Calculated properties

compound & system & theory & remark & E$_{B}$(Hf 4f7/2) − E$_{B}$(substrate Hf 4f7/2) [eV] & initial-state contribution to the Hf 4f7/2 core-level shift relative to the substrate peak [eV] & final-state contribution to the Hf 4f7/2 core-level shift relative to the substrate peak [eV] \\
\hline
bare monoclinic HfO2(001) & surface Hf atom (bonded to 4 O and 2 H; 0.9 Å below the adsorbate-free surface's top heavy atom) beside reacted SiH3(NiPr2) (split into C6H16NSi (on Hf and O) and H (on Hf)), coverage 0.95 per nm² & r²SCAN ΔSCF on r²SCAN+rVV10 geometries & its lab check passed, but had no case like this; the surface is metastable, as it has a lower form; other products may be lower; less sure for a transition metal in a compound & -0.15 & -0.21 & 0.06 \\